DFT results

monoclinic zirconia in P2<sub>1</sub>/c, barium atom occupying a zirconium lattice site, total spin moment of 2 μB in the +2 charge state and 1 μB in the +1 charge state | DD-r2SCAN (remark: the same atoms are lower as another defect; from an extrapolated curve; such values missed their lab check) | relaxation energy (charge +2, from the geometry of charge +1): 1.20 eV | Huang Rhys factor (charge +2, from the geometry of charge +1): 32
zinc blende indium phosphide, niobium atom occupying an indium lattice site, total spin moment of 1 μB in the +1 charge state and 2 μB in the 0 charge state | HSE06 (remark: such values missed their lab check) | relaxation energy (charge +1, from the geometry of charge 0): 0.14 eV | Huang Rhys factor (charge +1, from the geometry of charge 0): 6.0 | effective phonon energy (charge +1, along the +1/0 configuration coordinate): 22 meV | relaxation energy (charge 0, from the geometry of charge +1): 0.14 eV | Huang Rhys factor (charge 0, from the geometry of charge +1): 5.9 | effective phonon energy (charge 0, along the +1/0 configuration coordinate): 22 meV
ordered Hf<sub>0.5</sub>Zr<sub>0.5</sub>O<sub>2</sub> in Pc, oxygen divacancy, on the O site with 2 Hf + 1 Zr neighbours at a mean 2.11 Å and the O site with 2 Hf + 2 Zr neighbours at a mean 2.19 Å, net spin 0 μB at charge -2 and 1 μB at charge -3 | r2SCAN (remark: one charge is never the lowest (negative U); one charge would lose its carrier to a band; from an extrapolated curve; such values missed their lab check) | relaxation energy (charge -3, from the geometry of charge -2): 0.68 eV | Huang Rhys factor (charge -3, from the geometry of charge -2): 19
m-hafnium oxide, hydrogen in an interstitial position next to a tungsten atom occupying a hafnium lattice site, net magnetization 2 μB (q = -1), 1 μB (q = -2), metastable geometry for q = -2 | HISS (remark: from an extrapolated curve; such values missed their lab check) | relaxation energy (charge -2, from the geometry of charge -1): 1.03 eV | Huang Rhys factor (charge -2, from the geometry of charge -1): 35